Calculated properties

| compound | case | functional | remark | energy of the initial state relative to the neutral dangling bond alone and H2O in the gas [eV] |
|---|---|---|---|---|
| threefold-coordinated Si with two O and one Si neighbours and an unpaired dangling bond, near the SiO2/Si(110) interface | 1.4 Å into the amorphous SiO2 from interface 1, total charge 0, reaction: Si• + H2O → Si-OH + H | r2SCAN+rVV10 | one path at one site in one model; the released atom ends up bonded, not free; an end point may not be fully relaxed; the path dips below its start; not checked against measurements | -0.50 |
| Ga dangling bond backed by two As atoms and one O atom near the Al2O3 interface with the cation-terminated (001) face of In0.5Ga0.5As | 0.5 Å into the In0.5Ga0.5As from interface 1, the upper cation-terminated (001) face of In0.5Ga0.5As against Al2O3, total charge 0, reaction: Ga• + H2O → Ga-OH + H | LC-ωPBE | one path at one site in one model; the dangling bond's spin starts on another atom; the released atom ends up bonded, not free; the reactants have a lower arrangement; not checked against measurements | -0.44 |